First-principles data

| Formula | Space group | Case | Functional | Bulk modulus K [GPa] |
|---|---|---|---|---|
| In2Rh2Sn | P-3m1 | - | HISS | 147 |
| SnIrF6 | R-3 | - | SevenNet-l3i5 (machine-learned potential) | 13 |
| Sc3Sn | Pm-3m | on the lattice of Ti3Sn | PBEsol | 154 |
| Cr2Ti3 | R-3m | - | MACE-MPA-0 (machine-learned potential) | 132 |